Computed values

DFT-LDA predicts that a (110) film of W6Ag (about 8 Å thick ({521} on the underlying cubic axes)) has a density of states within about 0.2 eV of the Fermi energy of 0.867 states/eV per atom.
HSE06 hybrid DFT predicts that the PdAgF₄ (1 0 0) surface (C2/m) (10.7 Å film) has a density of states within about 0.2 eV of the Fermi energy of 0.118 states/eV per atom.
r2SCAN meta-GGA gives the Cu₂RhSe₄ (0 0 1) surface (P2/m) (5.7 Å film) a density of states within about 0.2 eV of the Fermi energy of 0.586 states/eV per atom.
r2SCAN meta-GGA gives a film with its surfaces parallel to the (100) planes of YZnGa₃ (about 8 Å thick, with In for the outermost Ga) a density of states within about 0.2 eV of the Fermi energy of 0.360 states/eV per atom.